{"formula": "cubic SnCe3", "sg": "Pm-3m", "xc": "r2SCAN meta-GGA", "magnetic moment [μB per atom]": 0.82}
{"formula": "rhombohedral AlInSc3N5", "sg": "R3m", "xc": "PET-OMat-S (machine-learned potential)", "second-order elastic constant C44 [GPa]": 98.16, "Voigt-Reuss-Hill Poisson ratio ν_VRH": 0.255, "polycrystalline longitudinal sound velocity [km s⁻¹]": 8.222, "S-wave velocity of the polycrystalline material [km s⁻¹]": 4.714, "ΘD (elastic) [K]": 696.6}
{"formula": "HfTiVN3", "sg": "P3m1", "xc": "SevenNet-l3i5 (machine-learned potential)", "average volume per atom [Å³/atom]": 9.9}
{"formula": "MnSe", "sg": "P63/mmc", "case": "+0.5% uniaxial strain along [0001]", "xc": "DFT (PBEsol)", "a [angstrom]": 3.674, "c [angstrom]": 6.077, "theoretical density [g cm⁻³]": 6.262, "nearest-neighbor distance averaged over all atoms [angstrom]": 2.609, "minimum first-shell distance around Se [angstrom]": 2.609, "maximum first-shell bond length around selenium [angstrom]": 2.609, "observed": "unstrained MnSe (NiAs type, P63/mmc): a = 3.87, c = 6.3 Å (powder, 4.2 K, neutron diffraction); unstrained MnSe (cubic, Fm-3m): density = 5.45 g/cm³ (298 K)"}